At the HSE06-D3(BJ)//r²SCAN+rVV10 level, the etch step (*CH2)Si(CH3)3 + HF(g) → *CH3 + SiF(CH3)3(g) (HF breaking the last Si-C back bond) on (101)-oriented α-cristobalite SiO₂ with 4.9 single surface silanol groups per square nanometer (1.63 nm² slab model) shows a vacuum-aligned lowest unoccupied level of the product slab, free of gaseous products of -1.33 eV.
According to r²SCAN+rVV10, the etch step (*Si)(*SiH)2Si• + PF5(g) → (*Si)(*SiH)2SiF + PF4(g) (the dangling bond taking F from PF5) on H-terminated Si(110) (one H per surface Si atom) (1.25 nm² slab model) (remark: its k-points omit Γ, so the gap may be too wide) has a vacuum-aligned lowest unoccupied level of the product slab, free of gaseous products of -3.37 eV.
According to HSE06-D3(BJ)//r²SCAN+rVV10, the reaction O-H* + InMe3 → O-InMe2* + CH4 (first ligand exchange) on hydroxylated monoclinic ZrO₂(001), with 7.5 bridging OH per nm² (lateral cell size 1.07 nm²) has a lowest unoccupied energy level of the product slab with respect to vacuum, without any gaseous by-product of -2.12 eV.